Simulation summary

Q: What does r2SCAN give for an H atom (neighbours Ga at 1.55 Å (which has 3 O); nearest O at 2.73 and 2.74 Å) at an O vacancy holding one H (charge 0; as H on metal; the missing O was bonded to 2 In and 1 Ga; nearest metals Ga at 1.7 Å, In at 2.6 Å, Ga at 2.9 Å, Zn at 3.2 Å and Ga at 3.5 Å) in amorphous InGaZnO4 of low density (5.53 g/cm³) (remark: not checked against measurements; a learned potential made the glass; it may ionize in a larger cell; this form is never the stable one in HSE06)?
A: The isotropic ¹H hyperfine coupling is 14.6 MHz, the principal ¹H hyperfine value (smallest in size) is 13.6 MHz, the principal ¹H hyperfine value (middle in size) is 14.3 MHz and the principal ¹H hyperfine value (largest in size) is 15.8 MHz.

Task: estimate the r²SCAN+rVV10 result for the etch step (*O)3Si(OH) + H2O(g) + H2O(g) → (*O)2Si(OH)2 + *OH + H2O(g) (H2O breaking the Si-O back bond, with a second H2O as the proton's relay) on hydroxylated low-cristobalite SiO2(101) with 4.9 non-geminal silanols per nm² (periodic surface cell, 1.63 nm² in area) (remark: not checked against measurements).
Answer: co-adsorption energy of both molecules before reaction (negative if bound) -1.55 eV, reaction energy (from the separated reactants to the separated products) 0.30 eV, reaction energy (from the separated reactants to the separated products, at the best site found) -0.16 eV and reaction energy (from the separated reactants to the adsorbed products, before desorption) -0.10 eV